Simulation summary

1. orthorhombic Cu2SiSe3 [Imm2, orthorhombic]: PET-OMat-S (machine-learned potential) (remark: without LO-TO splitting) highest optical phonon frequency at Γ 406 cm^-1
2. tetragonal CdAs2 (cadmium diarsenide) [I4122, tetragonal], -1.5% biaxial strain parallel to (110): PET-OMat-S (machine-learned potential) (remark: without LO-TO splitting) highest optical phonon frequency at Γ 245 cm^-1
3. W2MoC3 [Cm]: DFT-PBEsol longitudinal acoustic velocity (polycrystalline average) 7.575 km s⁻¹, speed of sound (shear waves, polycrystal) 4.579 km s⁻¹, elastic-constant Debye temperature TD 693.8 K
4. orthorhombic ordered SnSb0.5As2.5 [Fmm2, orthorhombic]: DFT-r2SCAN V/N 24.3 A^3/atom